Computed values

According to r²SCAN, orthorhombic Sn₅Rh₃La₂ (No. 72) has a 5s-projected electron count per Sn site in the occupied bands of 1.3, a band center ε_5s − EF of occupied Sn states of -7.69 eV, a 5p-projected electron count per Sn site in the occupied bands of 2.6 and a band center ε_5p − EF of occupied Sn states of -2.98 eV.